First-principles data

Within Boltzmann equation in r²SCAN, Be₂AsN₃ (Imm2, #44) (temperature: 300) is found to have a r²SCAN-calculated mean κ_ph at room temperature of 124.0 W/(m·K), a lattice thermal conductivity along the least conductive direction at room temperature (BTE, r2SCAN) of 85.96 W/(m·K), a max/min LTC anisotropy at room temperature (DFT-r2SCAN + BTE) of 2.29, a mean relative phonon linewidth at room temperature (BTE, r2SCAN) of 0.22 % and an off-diagonal share of the lattice thermal conductivity at room temperature from r2SCAN Boltzmann transport of 0.10 %.